First-principles data

* H$_2$InBr$_5$ (space group P1, #1): r2SCAN+D4 cell volume per atom 29 Å3/atom
* MgZr$_6$Al (space group P4/mmm, #123): HSE cell volume per atom 22 Å3/atom